{"compound": "Sc-Zr-In compound ScZr₆In", "space_group": "P6̄m2", "method": "r2SCAN meta-GGA", "interband ε2 (3 eV)": 17, "interband ε2 (5 eV)": 7.0}
{"compound": "Y-Ga-Al compound Y₂Ga₃Al", "space_group": "Fmmm", "method": "r2SCAN meta-GGA", "interband ε2 (0.5 eV)": 16, "interband ε2 (0.75 eV)": 10, "interband ε2 (1 eV)": 8.6, "interband ε2 (1.25 eV)": 13, "interband ε2 (1.5 eV)": 21, "interband ε2 (2 eV)": 17}
{"compound": "Pd-Cu-Bi compound Pd₅CuBi₂", "space_group": "Pmma", "method": "r2SCAN meta-GGA", "interband ε2 (0.5 eV)": 87, "interband ε2 (0.75 eV)": 50, "interband ε2 (1 eV)": 47, "interband ε2 (1.25 eV)": 33, "interband ε2 (1.5 eV)": 28, "interband ε2 (2 eV)": 20}
{"compound": "Cu₂ZnAsS₄", "space_group": "I4̄2m", "method": "r2SCAN meta-GGA", "interband ε2 (3 eV)": 7.0, "interband ε2 (5 eV)": 5.0}
{"compound": "Sc-Pd-Ga compound Sc₂PdGa", "space_group": "P4/mmm", "method": "r2SCAN meta-GGA", "interband ε2 (0.5 eV)": 50, "interband ε2 (0.75 eV)": 18, "interband ε2 (1 eV)": 16, "interband ε2 (1.25 eV)": 16, "interband ε2 (1.5 eV)": 15, "interband ε2 (2 eV)": 12}
{"compound": "barium nickel iridium silicide Ba₂NiIrSi₂", "space_group": "P4̄m2", "method": "r2SCAN+rVV10", "interband ε2 (3 eV)": 9.0, "interband ε2 (5 eV)": 5.1}
{"compound": "UPS", "space_group": "P4/nmm", "method": "r2SCAN meta-GGA", "interband ε2 (3 eV)": 8.6, "interband ε2 (5 eV)": 10}
{"compound": "calcium tin arsenide Ca₂Sn₂As₃", "space_group": "C2/m", "method": "r2SCAN+rVV10", "interband ε2 (3 eV)": 14, "interband ε2 (5 eV)": 7.8}